Rh(CH2CHCH2)(CO)2 adsorbed on O-precovered Rh(111) with 7.9 O atoms per nm² (1.01 nm² cell) was studied in optB88-vdW//rev-vdW-DF2 (remark: the same calculation in rev-vdW-DF2 missed its lab check on clean surfaces; the layer rearranges into a higher form than its reference, and a lower one may exist; the search may have missed a lower arrangement of the layer), where its adsorption energy E_ads (negative = bound) equals -2.07 eV and its E_ads − E_ads(clean surface), positive if weaker equals 1.18 eV.
the Si2H6 adsorbate on Ru(10-15) precovered with acetylacetonate (acac) at an areal density of 1.8 nm⁻² (1.69 nm² cell, acac: acetylacetonate) was studied in rev-vdW-DF2 (remark: this method missed its lab check on clean surfaces; an adsorbed state may be short-lived; only a state on top of the layer, and a chemisorbed one may have been missed; it may split as it lands), where its adsorption energy E_ads (negative = bound) equals -0.34 eV.
Si2Cl6 adsorbed on fluorinated bixbyite Y2O3(111) with 3.1 bridging F per nm² (coverage 0.52 per nm², intact) was studied in r2SCAN+rVV10 (remark: not checked against measurements; at best metastable, as a reacted form is lower in r2SCAN+rVV10), where its adsorption energy (negative if bound) equals -2.39 eV.
AlH2(CH3) on the Al-terminated (100) surface of NiAl was studied in rev-vdW-DF2 (remark: this method missed its lab check), where its adsorption energy E_ads (negative = bound) equals -2.76 eV and its formation energy (reference species: Al(s), CH4(g), H2(g)) equals -1.18 eV.
Si2H6 on EtCp-precovered (1.9 nm⁻²) Ni/Si-terminated NiSi(111) (1.54 nm² cell) was studied in RPBE//rev-vdW-DF2 (remark: the same calculation in rev-vdW-DF2 missed its lab check on clean surfaces), where its adsorption energy E_ads (negative = bound) equals 0.28 eV.
TiF3 on a C54 TiSi2(131) surface terminated by both Si and Ti atoms (indexed with a < b < c) was studied in RPBE//rev-vdW-DF2 (remark: the same calculation in rev-vdW-DF2 missed its lab check), where its adsorption energy E_ads (negative = bound) equals -3.05 eV and its formation energy (reference species: Ti(s), HF(g), H2(g)) equals -6.42 eV.
Me3Ga on the clean (110) face of GaSb (coverage 0.63 per nm², intact) was studied in RPBE-D3//r2SCAN+rVV10 (remark: the same calculation in r2SCAN+rVV10 missed its lab check; at best metastable, as a reacted form is lower in r2SCAN+rVV10), where its adsorption energy (negative if bound) equals -0.63 eV.
Within HSE06-D3//r2SCAN+rVV10, BCl3 adsorbed on fluorinated wurtzite ZnO(0001), with 5.6 bridging F per nm² (coverage 0.92 per nm², intact) (remark: not checked against measurements; the slab has an unscreened polarization field; a bond of the surface opens) is found to have an adsorption energy (negative if bound) of -2.38 eV.